optB88-vdW gives a (001)-cut slab of Ta2VC3 (film thickness ~14 Å, {110}-oriented with respect to the parent cubic axes, Hf in place of the outermost Ta) a density of states within about 0.2 eV of the Fermi energy of 0.475 states/eV per atom. HSE06 hybrid DFT gives a N atom occupying an O lattice site (N_O) in ThHf2O6 (space group P-31m) (2.78% N doping) a calculated highest occupied to lowest unoccupied eigenvalue gap of 2.850 eV, a total spin magnetic moment of the cell of 1 Bohr magnetons and a largest on-site spin moment of 0.662 Bohr magnetons. MACE-MPA-0+D3(BJ) (machine-learned potential) gives ordered Sn0.5Ge0.5Bi2Se4 (space group Cm) a ΔHf of -0.41 eV per atom. r2SCAN meta-GGA gives ordered In0.25Ga0.75N (space group P1) an atomic volume of 12.4 Å^3/atom.